RPBE run on PdAg₂RbCsTe₃ (001) surface [P2₁/m] finished: ΔE_ads of undissociated O₂ at the RPBE level = -0.23 eV